Computed values

hexagonal Bi2 Hf6 P1 (P-62m, hexagonal); revTPSS; reflectance (589 nm): 60.10 %; real refractive index (589 nm): 3.671; k at 589 nm: 3.870; real refractive index (193 nm): 1.908; k at 193 nm: 2.280
monoclinic Pt1 S4 Se2 Zr2 (Cm, monoclinic); GLLB-SC; m_e*: 0.96 m₀
HfFePd6 (P4/mmm), -1.6% biaxial strain in the (001) plane; rMS-RPBEl; calculated band gap E_g: 0.00 eV
tetragonal C4 Co1 Fe1 Mn2 (I-4, tetragonal), uniaxial strain ε = -2.4% along [001]; MACE-MPA-0 (machine-learned potential); volume per atom: 9.2 A^3/atom
Co2PdSe4 (P1), P1 order; HSEsol (remark: doubtful: it includes the strain energy of another functional's geometry); energy relative to the C2/m ordering: 35.08 meV/atom
CoGeF4 (C2/c); GGA-PBEsol; volumetric mass density: 4.559 g/cm3; mean nearest-neighbor separation: 2.030 angstrom; lattice parameter along the a axis: 7.017 angstrom; lattice parameter b: 10.89 angstrom; unit-cell parameter c: 5.106 angstrom; conventional unit cell angle β: 129.2 °
orthorhombic C1 Nb3 Sn1 (Cmcm, orthorhombic), +2% equibiaxial strain in (100); GGA-PBEsol; average in-plane stress (tensile positive): 3.846 GPa
tetragonal Fe1 In1 N1 Zn2 (P4/mmm, tetragonal); GGA-PBEsol (remark: not the ground state); lowest Γ-point phonon frequency excluding acoustic modes (imaginary reported as negative): -147.2 cm-1